Q: What does HSE06 give for NbMoGa6 (P4/mmm)?
A: The compression modulus is 141 GPa.

Q: What does PBEsol give for ScNi2 (Fd-3m)?
A: The compression modulus is 159 GPa.